Compound	Theory	Remark	Rate constant k_hop(25 °C) per path, second easiest direction [s⁻¹]	Rate constant k_hop(100 °C) per path, second easiest direction [s⁻¹]	Rate constant k_hop(250 °C) per path, second easiest direction [s⁻¹]	Rate constant k_hop(400 °C) per path, second easiest direction [s⁻¹]
single Rh atom adsorbed on clean AlN(101̄0)	transition-state theory on r2SCAN+rVV10	this method missed its lab check on barriers	2.1e-07	0.0014	33	8700
single O atom adsorbed on clean GaN(101̄0)	transition-state theory on HSE06//r2SCAN+rVV10 with r2SCAN+rVV10's prefactor	the same calculation in r2SCAN+rVV10 missed its lab check on barriers	1.9e-08	0.00031	20	9600
single H adatom on bare rutile TiO2(110)	transition-state theory on rev-vdW-DF2	the same calculation in r2SCAN+rVV10 missed its lab check on barriers; depends on the slab's thickness; the prefactor is assumed, and may be tenfold off	8.8e-25	2.8e-17	1.1e-08	0.00067
single Ru adatom on W(110) with 0.25 ML Sb substituted into the top layer	transition-state theory on r2SCAN+rVV10	not checked against measurements; the adatom is metastable, as it's lower once it enters or rearranges the surface; the adatom is partly embedded, or the surface buckles under it; the added element's arrangement is assumed	1.3e-11	6.1e-07	0.14	120
a single Au adatom on bare NiSi(010), in the setting Pnma, whose b is the shortest axis	transition-state theory on r2SCAN+rVV10	this method missed its lab check on barriers; a lower route may have been missed; the thin slab distorts; the surface is metastable, as it has a lower form	9.2e-10	1.8e-05	1.4	700
one Ni adatom on H/Si(100)-(2×1) with H–Si–Si–H dimers	transition-state theory on rev-vdW-DF2 with r2SCAN+rVV10's prefactor	the same calculation in r2SCAN+rVV10 missed its lab check on barriers; the adatom is metastable, as it's lower once it enters or rearranges the surface; it lies within the top layers, so is no ordinary adatom	1.2e-10	4.4e-06	0.72	550
Mo/Ru(101̄0) (single adatom)	transition-state theory on PBEsol	the same calculation in r2SCAN+rVV10 missed its lab check on barriers	1.1e-08	0.00013	5.1	1800
isolated Ru adatom on Cu(110) under 1.5% biaxial compressive strain	transition-state theory on RPBE with r2SCAN+rVV10's prefactor	not checked against measurements	3.5e-18	4e-12	3.2e-05	0.22